First-principles data

compound & space group & case & theory & remark & result \\
\hline
Ru(0001), with a quarter layer of O in hcp hollows (2×2) & - & F atom (bonded to C, and to Ru of the surface) of intact adsorbed CH3F, coverage 0.99 per nm² & RPBE ΔSCF on r²SCAN+rVV10 geometries & its lab check passed, but had no case like this & F 1s core-level binding energy relative to E$_F$ (calibrated against one experimental peak) 686.43 eV \\
amorphous oxide with a metal composition of In:Ga:Zn = 2:3:1 & - & O atom (bonded to 2 In, 1 Ga and 1 Zn at 2.01 to 2.19 Å), defect-free, quenched sample 6 & LAK on r²SCAN geometries & such values missed their lab check; a learned potential made the glass; the sign means little, as η is near 1 & ¹⁷O quadrupole coupling constant (C_Q) -2.69 MHz \\
bare monoclinic WO3(001) & - & ordered monolayer of the thiol C7H8S (R-SH → RS* + H*, R = benzyl, H* on a surface anion), 1.84 molecules per nm², 1 per cell & rev-vdW-DF2 & this kind of calculation missed its lab check; such tilts were far too large; protons moved, so the layer isn't quite the equation's product & off-normal tilt of the molecular chains 75 deg \\
pristine Cu$_2$O(111) & - & intact adsorbed EtOH, coverage 0.81 per nm² & r²SCAN on r²SCAN+rVV10 geometries & another termination may be more stable; the surface is metastable, as it has a lower form; includes a rearrangement of the slab & adsorption-induced vacuum level shift ΔE$_{vac}$ (relative to the surface without adsorbate) -0.81 eV \\
second transition state in the aqueous cleavage of the Si-N bond of Si(OSiH3)(NH2)2-NHSiH3 (a cluster model of silicon oxynitride) by H3PO4 with H3O⁺ & - & 3 further explicit waters, etchant at 1 mol/L, its parts already together, associative path; at this point: Si-O forms & B3LYP-D4/C-PCM & - & Si-N bond distance (bond to the leaving group) 1.748 Å; imaginary frequency (absolute value) 75 1/cm; length of the forming Si–O bond 2.636 Å; angle between the forming bond and the leaving-group bond 77 deg \\
layered hexagonal GaN co-doped with 8.33 cat% Ca and 8.33 cat% Ti, held flat & - & clamped to the wurtzite phase's (0001) plane at +2% biaxial strain, one quasi-random Ga40Ca4Ti4N48 cell & DFT-r2SCAN & not checked against measurements & ΔE relative to the wurtzite film 363.5 meV per formula unit \\
Mo$_2$C & Pbcn, No. 60 & (001) facet, ζ-Fe2N-type structure, axes a < c < b, 15.6 Å slab, relaxed in the 1×1 cell, a cut that shares one atomic plane's atoms between the two sides, with C outermost on both sides, for the Mo atom 1.51 Å below the outermost atom & DFT-r2SCAN & - & outward displacement from the ideal bulk position 0.03 Å; lateral atomic relaxation from the bulk-truncated position 0.11 Å; QTAIM atomic charge 0.84 e; minimum Mo-C distance 2.059 Å \\
cleavage of SiCl$_4$* into SiCl$_3$* and Cl* on CsCl-structured RuSi(110) with Ru/Si termination and 12.3 preadsorbed O per nm² & - & 0.97 nm² cell & harmonic transition-state theory on RPBE//rev-vdW-DF2 & the layer has a lower arrangement that the search missed; the surface itself rearranges; counts from the reactant's rearranged layer; the search may have missed a lower arrangement of the layer; may include a further rebuilding of the surface; only an estimate, as no saddle converged; may be too fast, as any rise to the separated fragments isn't counted; DFT didn't follow the whole path & log10(s$_r$) at 300 °C, with s$_r$ the reactive sticking coefficient without blocking by the layer -26.6 \\
dangling bond of Si3≡Si• type near the Si(001)/Al$_2$O$_3$ interface & - & 0.5 Å into the Si from interface 2, the lower (001) face of Si against Al2O3, total charge 0, reaction: Si-H + H′2 → Si-H′ + HH′ & HSE06 + transition-state theory with a kT/h prefactor & one path at one site in one model; this method missed its lab check & log10(k$_{forward}$ [s⁻¹]), ZPE included, at 125 °C -19.2; log10(k$_{forward}$ [s⁻¹]), ZPE included, at 400 °C -5.9; log10 of the ZPE-corrected reverse rate constant in s⁻¹ at 125 °C -18.1; log10 of the ZPE-corrected reverse rate constant in s⁻¹ at 400 °C -5.2 \\
gas-phase silylation reaction MoBr$_4$ + Si$_2$Cl$_6$ → Mo(SiCl$_3$)Br$_3$ + SiBrCl$_3$ & - & - & PBE0-D3(BJ)//ωB97X-D3(BJ) & not checked against measurements & Δ‡H at 298 K (triplet PES, referenced to separated reactants) 158.4 kJ mol⁻¹ \\
amorphous Ga-Zn-O with Ga:Zn = 5:1 & - & H atom (neighbours Ga at 1.62 Å (which has 3 O), Ga at 1.69 Å (4 O); nearest O at 2.39 and 2.54 Å) at an O vacancy holding one H (charge +1; as H on metal; the missing O was bonded to 3 Ga; nearest metals Ga at 1.6 Å, Ga at 1.9 Å, Ga at 2.3 Å, Ga at 3.2 Å and Ga at 3.6 Å) & LAK on r²SCAN geometries & such values missed their lab check, which had only other elements; a learned potential made the glass; includes a lasting rearrangement of the glass & ²H quadrupole coupling constant C_Q 0.088 MHz; EFG asymmetry parameter η 0.46 \\
gaseous SiH3(NHMe) & - & name: (methylamino)silane & binary-encounter-Bethe (BEB) theory on G0W0 levels//ωB97X-D3(BJ) & not checked against measurements & 10 eV total electron ionisation (EI) cross-section 0.0778 Å²; 12 eV total electron ionisation (EI) cross-section 0.353 Å²; 15 eV total electron ionisation (EI) cross-section 1.39 Å²; 20 eV total electron ionisation (EI) cross-section 3.77 Å²; 30 eV total electron ionisation (EI) cross-section 7.14 Å²; 50 eV total electron ionisation (EI) cross-section 9.66 Å² \\
amorphous oxide with a metal composition of In:Ga:Zn = 3:2:1 & - & Ga atom (bonded to 4 O; 3.26 Å from the defect) at an O vacancy holding one H (charge +1; as H on metal; the missing O was bonded to 4 In; nearest metals In at 2.0 Å, In at 2.2 Å, In at 2.2 Å, In at 2.3 Å and Ga at 3.3 Å) & DFT-r2SCAN & such values missed their lab check; a learned potential made the glass & ⁷¹Ga QCC (C_Q) -18.6 MHz; EFG asymmetry parameter η 0.89 \\
wurtzite GaN co-doped with Li (12.5% of cation sites) and Si (25% of cation sites) & - & stress-free, one quasi-random Ga30Si12Li6N48 cell & HSE06 on r²SCAN+rVV10 geometries & this method missed its lab check & computed bandgap (counting any defect levels) 2.7 eV \\
α-quartz SiO2 & P3221 & Zr on Si's site next to interstitial O, in its lowest form at each charge & DFT-HSE06 & depends on the cell's size; not checked against measurements & d(E$_T$ − E$_V$)/dp, -1/-2 level 65 meV/GPa; pressure dependence of the (-1/-2) level depth below E$_C$, d(E$_C$ − E$_T$)/dP 40 meV/GPa \\
fluorinated wurtzite ZnO(10-10), with 11.9 F per nm² & - & C atom (bonded to H and 2 O) of intact adsorbed HCOOH, coverage 0.75 per nm² & r²SCAN on r²SCAN+rVV10 geometries & the surface is metastable, as it has a lower form; at best metastable, as a reacted form is lower & ground-state Bader charge of C 1.63 e \\
4H-SiC & - & pair made of a nitrogen dopant on a carbon site and a silicon antisite on the carbon site, 4H polytype, charge 0, spin 1/2, on the hexagonal site of C and the quasi-cubic site of C, about Cs symmetry, nucleus: Si with 4 C at 1.88 Å, 4.92 Å from the atom with the most spin & r²SCAN on HSE06 geometries & this charge is never the stable one; the isotropic part lacks core polarization & isotropic hyperfine constant a(²⁹Si) -33.4 MHz; ²⁹Si dipolar hyperfine coupling T (A∥ = a$_{iso}$ + 2T) -0.07 MHz \\
reaction HfCl* → Hf* + Cl* on the Hf/N-terminated HfN(100) surface & - & - & RPBE//rev-vdW-DF2 & this method puts whole depositions too far uphill & ΔE of reaction with adsorbates at infinite separation 0.47 eV \\
CoSi$_2$(111) with an Si-Co-Si surface trilayer, originally bare, with an adsorbed F density of 3.6 atoms nm⁻² & - & reaction HF(g) → F(surface) + 1/2 H2(g), 1.10 nm² cell & rev-vdW-DF2//r²SCAN+rVV10 & not checked against measurements & cumulative average reaction energy up to this coverage, starting from zero -1.25 eV \\
amorphous Ga-Zn oxide (Ga:Zn = 2:1) & - & O atom (of a hydroxyl; neighbours Ga at 1.89 Å (which has 4 O), Zn at 2.15 Å (4 O), Zn at 2.15 Å (5 O); H at 0.977 Å; 0.98 Å from the defect) at interstitial H (charge +1; as a hydroxyl; nearest metals Ga at 2.3 Å, Zn at 2.6 Å, Zn at 2.6 Å, Ga at 3.1 Å and Zn at 3.1 Å), 1 eV broadening, energy scale calibrated to ZnO's measured peak & r²SCAN with half a core hole & not checked against measurements; a learned potential made the glass & absolute height of the 1st of 2 peaks in the oxygen K-edge absorption spectrum 1.47 Mb; O K-edge absorption cross section at the 2nd of 2 peaks 1.33 Mb \\
GeTe & R3m & (0001) surface, polar rhombohedral structure, 18.4 Å slab, relaxed in the 1×1 cell, cut between atomic planes 2.24 Å apart, with Ge outermost on one side and Te on the other & DFT-r2SCAN & may depend on the slab's thickness & electron work function (on the side cut with Ge outermost) 3.6 eV; electron work function (on the side cut with Te outermost) 5.0 eV \\
rutile MgF$_2$ & - & interstitial nickel & r²SCAN with HSE06 band edges & a lower state may be missing; an unsure finite-size correction; such peaks were too low in GaN & PL peak position for radiative hole capture by the +1 charge state 2.77 eV \\
BaTiO$_3$/BaSnO$_3$ superlattice (perovskite structure, (110) orientation) & - & 1 and 1 cation planes in turn, stress-free & DFT-PBEsol & not checked against measurements & ΔE vs. 0.5 BaTiO$_3$ (perovskite) + 0.5 BaSnO$_3$ (perovskite) -22.2 meV per formula unit \\
amorphous oxide with a metal composition of In:Ga:Zn = 1:2:1 & - & In atom (bonded to 5 O; 2.85 Å from the defect) at an O vacancy (charge 0; the missing O was bonded to 1 In and 2 Ga; nearest metals Ga at 1.6 Å, Ga at 1.6 Å, In at 2.9 Å, Ga at 3.1 Å and Zn at 3.1 Å) & LAK on r²SCAN geometries & such values missed their lab check, which had only other elements; a learned potential made the glass & ¹¹⁵In nuclear quadrupole coupling constant (C_Q) 357 MHz \\